Calculated properties

| crystal | symmetry | theory | remark | result |
|---|---|---|---|---|
| Fm-3m Pd(100) on Pmc21 AlInN2(100) [wurtzite (11-20)], fit 3 | - | r2SCAN+rVV10 | this method failed a lab check: work of separation | work of separation (WoS) 2.54 J/m² |
| Ru(0001)/orthorhombic perovskite-type LaInO₃(100) interface | - | r2SCAN+rVV10 | this method failed a lab check: a work of adhesion's change between two substrates | interfacial cleavage energy 2.02 J/m²; W_adh (upper limit 2 × metal surface energy) 2.02 J/m²; Young's contact angle 112 ° |
| Pnma LaBO3(011) on P63/mmc MoSe2(0001) | - | r2SCAN+rVV10 with HSE06 band edges | - | valence band offset Ev(LaBO₃) − Ev(MoSe₂) -0.806 eV; conduction band offset Ec(LaBO₃) − Ec(MoSe₂) 4.53 eV |
| hexagonal Ti(10-10) on top of tetragonal Sr₄P₂O(001), lattice match 2 | - | r2SCAN+rVV10 | - | minimum interfacial distance 2.54 Å; interfacial dipole 2.15 eV |
| orthorhombic Ca₂SnO₄(010)/hexagonal ZnO(0001)A heterojunction | - | r2SCAN+rVV10 with HSE06 band edges | - | valence band offset Ev(Ca₂SnO₄) − Ev(ZnO) -0.0790 eV; conduction band offset Ec(Ca₂SnO₄) − Ec(ZnO) 1.87 eV |
| MgCl₂/SnSe van der Waals heterostructure | - | r2SCAN+rVV10 with HSE06 band edges | - | conduction band offset Ec(MgCl₂) − Ec(SnSe) 1.38 eV |
| hexagonal TaS₂(0001)/cubic ScF₃(100) interface, lattice match 2 | - | r2SCAN+rVV10 with HSE06 band edges | this method failed a lab check: a barrier's change between two metals on one substrate | n-type Schottky barrier height 3.01 eV; p-type Schottky barrier height 5.79 eV |
| Pm-3m SrTl(110) on C2/c ZrMo2O8(001) | - | r2SCAN+rVV10 | - | minimum interfacial distance 2.37 Å; interfacial dipole -2.14 eV |
| Zr₃IrN | Cmcm, orthorhombic | DFT-r2SCAN | - | atomic volume 16.9 Å^3/atom |
| cubic GaAs(110)/tetragonal Dy₂O₂Te(103) heterojunction | - | r2SCAN+rVV10 with HSE06 band edges | 4f levels left out | valence band offset Ev(GaAs) − Ev(Dy₂O₂Te) 0.218 eV; conduction band offset Ec(GaAs) − Ec(Dy₂O₂Te) -0.143 eV |
| cubic NiO(100) on top of orthorhombic FeSe₂(101) | - | r2SCAN+rVV10 | - | work of separation (WoS) 0.912 J/m²; minimum interfacial distance 2.62 Å; interfacial dipole 0.126 eV |
| cubic Ba₃SnO(111) on top of cubic Cu(111) | - | r2SCAN+rVV10 | - | work of separation (WoS) 1.98 J/m²; minimum interfacial distance 2.77 Å; ΔΦ (Ba₃SnO relative to Cu) -2.34 eV |
| cubic V(100) on top of orthorhombic SrZrO₃(010) | - | r2SCAN+rVV10 | this method failed a lab check: work of separation | work of separation (WoS) 2.64 J/m² |
| cubic K₃OI(100)/cubic Rb₃AuO(100) heterojunction | - | r2SCAN+rVV10 with HSE06 band edges | - | valence band offset Ev(K₃OI) − Ev(Rb₃AuO) 0.0505 eV; conduction band offset Ec(K₃OI) − Ec(Rb₃AuO) 1.43 eV |
| amorphous Al0.7Er0.3O1.5 on 4H-SiC | - | DFT-r2SCAN | a learned potential made the glass | dielectric film density 4.93 g cm⁻³; insulator's high-frequency relative permittivity ε∞ 2.98 |
| amorphous SiO₂ with a W₃In overlayer | - | r2SCAN with HSE06 band edges | a learned potential made the glass; doubtful | p-type Schottky barrier height 5.13 eV |
| cubic NiAl(110) on top of tetragonal ZnP₂(001) | - | r2SCAN+rVV10 | - | minimum interfacial distance 2.20 Å; interfacial dipole 0.634 eV |
| tetragonal GeO₂(100)/rhombohedral Sb₂Te₂Se(0001) heterojunction | - | r2SCAN+rVV10 with HSE06 band edges | - | valence band offset Ev(GeO₂) − Ev(Sb₂Te₂Se) -4.00 eV; conduction band offset Ec(GeO₂) − Ec(Sb₂Te₂Se) -0.455 eV |
| amorphous Hf0.5Sn0.5O1.22N0.52 on GaN | - | r2SCAN with hybrid band edges | a learned potential made the glass; this method failed a lab check: barrier for electrons | conduction band offset Ec(Hf₀.₅Sn₀.₅O₁.₂₂N₀.₅₂) − Ec(GaN) -0.263 eV |
| amorphous SiO₂ with a BiIn overlayer | - | DFT-r2SCAN | a learned potential made the glass | effective work function 4.07 eV; Φm,vac (separated metal slab) 4.05 eV; unrelaxed Wad 0.114 J/m² |
| I4/mcm Ba3SiO5(110) on R-3 ZnSnF6(01-12) | - | r2SCAN+rVV10 | - | work of separation (WoS) 1.63 J/m²; minimum interfacial distance 1.87 Å; interfacial dipole -3.88 eV |
| Pm-3m BaSnO3(110) on Pnma ScAlO3(100) | - | r2SCAN+rVV10 | - | work of separation (WoS) 2.18 J/m²; minimum interfacial distance 1.79 Å; interfacial dipole 0.139 eV |
| rhombohedral NaYS₂(0001) on top of cubic CaF₂(111) | - | r2SCAN+rVV10 | - | work of separation (WoS) 0.454 J/m²; minimum interfacial distance 2.39 Å; interfacial dipole -1.14 eV |
| rhombohedral RbLaSe₂(0001)/InSe(0001) (P6₃/mmc) heterojunction | - | r2SCAN+rVV10 with HSE06 band edges | - | valence band offset Ev(RbLaSe₂) − Ev(InSe) 1.21 eV; conduction band offset Ec(RbLaSe₂) − Ec(InSe) 2.96 eV |